Computed values

r2SCAN gives a Zn atom (bonded to 4 O; 3.33 Å from the defect) at an O vacancy (charge 0; the missing O was bonded to 1 Ga and 2 Zn; nearest metals Ga at 1.5 Å, Zn at 1.8 Å, Zn at 2.1 Å, Ga at 2.8 Å and Ga at 3.3 Å) in amorphous Ga-Zn mixed oxide with a molar Ga-to-Zn ratio of 1:1 (remark: not checked against measurements; a learned potential made the glass; with the core hole its sign may differ) an initial-state Zn 1s core-level binding energy shift relative to the Zn average in the defect-free film of 0.33 eV and a Zn 1s binding energy shift without final-state effects, relative to the same atom in the absence of the defect of -0.08 eV.